First-principles data

| Compound | Method | Remark | Calculated Tauc band gap [eV] | Refractive index at a wavelength of 633 nm |
|---|---|---|---|---|
| a-ZrO2-HfO2 (46 mol% HfO2, balance ZrO2) | r2SCAN with HSE06's shift | a learned potential made the glass | 5.19 | 2.118 |
| a-Al0.62B0.2Si0.18O0.7N0.59 | r2SCAN with HSE06's shift | a learned potential made the glass | 5.05 | 1.837 |